DFT results

Compound & Space group & System & Functional & Result \\
\hline
BaPdN & P4$_{2}$/mmc & Cl$_\text{N}$, 1 of 8 replaced & rev-vdW-DF2 & density of states within about 0.4 eV of the Fermi level 0.463 states/eV per atom \\
BaMgAuAg & R3m & Mg$_\text{Au}^{×}$, 32-atom supercell & DFT (PBEsol) & density of states within about 0.4 eV of the Fermi level 0.500 states/eV per atom \\
FeAl$_{2}$ & Fd-3m & V$_\text{Fe}^{×}$, 24-atom supercell & DFT (PBEsol) & density of states within about 0.4 eV of the Fermi level 0.649 states/eV per atom; spin polarisation near the Fermi level -4.54 %; net spin moment of the cell 2.418 μB; largest spin moment on one atom 0.928 μB \\
TiTaRu2 & Cmmm & - & hybrid DFT (HSE06) & density of states within about 0.4 eV of the Fermi level 0.642 states/eV per atom \\